{"formula": "CuZn2GaS4", "sg": "I-4", "xc": "HSE06", "ΔE_f [eV atom⁻¹]": -0.85}
{"formula": "In2Ti2O7", "sg": "C2/m", "xc": "r2SCAN+rVV10", "ΔE_f [eV atom⁻¹]": -2.67}
{"formula": "Ag2Al2Te3S", "sg": "C2", "xc": "r2SCAN+rVV10", "ΔE_f [eV atom⁻¹]": -0.50}
{"formula": "tetragonal yttrium orthoniobate", "sg": "I4_1/a", "case": "NM calculation", "xc": "HSE06", "ΔE_f [eV atom⁻¹]": -3.29}
{"formula": "La2Pt4Al3", "sg": "Cmce", "xc": "r²SCAN", "ΔE_f [eV atom⁻¹]": -1.16}
{"formula": "GdSnSbO6", "sg": "P312", "xc": "r²SCAN", "ΔE_f [eV atom⁻¹]": -2.32}
{"formula": "Y4GaN3", "sg": "P6_3/mmc", "xc": "r²SCAN", "ΔE_f [eV atom⁻¹]": -1.58}
{"formula": "Y8C3O2", "sg": "C2/m", "xc": "r2SCAN+rVV10", "ΔE_f [eV atom⁻¹]": -1.30}